DFT results

compound & space group & method & calculated largest gap near EF [eV] & calculated HOMO-LUMO energy gap ΔEHL [eV] \\
\hline
AsBrCaMg & Pmm2 & HSE & 1.752 & 1.752 \\